DFT results

An O atom (in C12H29O4Zr; bonded to C and Zr; one of 3 alike) of reacted Zr(OiPr)4 (turned into C12H29O4Zr (with H from the slab, on O)) on hydroxylated α-cristobalite SiO₂(101) (single silanols, 4.9 OH/nm²) (0.61 nm⁻² coverage) was studied in PBEsol ΔSCF on r2SCAN+rVV10 geometries (remark: its lab check passed, but had no case like this; other products may be lower), where its core-level O 1s binding energy (from the vacuum level of the adsorbate-free surface, calibrated to one measured line) equals 535.93 eV and its core-level O 1s binding-energy shift (relative to the substrate's own line) equals -2.01 eV.
Within r2SCAN ΔSCF on r2SCAN+rVV10 geometries, a surface O atom (bonded to 2 Hf, and to C of the adsorbate; 0.8 Å below the adsorbate-free surface's top heavy atom) beside intact adsorbed HCHO on HfO₂(1̄11) (monoclinic, hydroxylated, 2.3 terminal OH nm⁻² + 2.3 bridging OH nm⁻²) (0.76 nm⁻² coverage) (remark: its lab check passed, but had no case like this; a bond of the surface opens) is found to have a core-level O 1s binding energy (from the vacuum level of the adsorbate-free surface, calibrated to one measured line) of 536.50 eV, a core-level O 1s binding-energy shift (relative to the substrate's own line) of 1.30 eV, an initial-state part of the O 1s shift (relative to the substrate's own line) of 0.77 eV and a final-state (screening) part of the O 1s shift (relative to the substrate's own line) of 0.53 eV.